Computed values

Formula	Theory	Remark	Energy of the configuration with broken surface bonds relative to the lowest-energy intact one [eV]
6-atom Fe cluster on CH3-terminated Si(111), with one CH3 per top-layer Si atom	r²SCAN+rVV10	this method missed its lab check; reactions weren't searched for, so a lower one may exist	-0.12
6-atom Fe cluster supported on α-cristobalite SiO2(101) with a single-silanol density of 4.9 nm⁻²	r²SCAN+rVV10	this method missed its lab check; reactions weren't searched for, so a lower one may exist	-1.00
5-atom Ir cluster on TiN(111) capped by 1 ML NH occupying the N sites of the following layer	r²SCAN+rVV10	an idealized termination; this method missed its lab check; reactions weren't searched for, so a lower one may exist	-3.16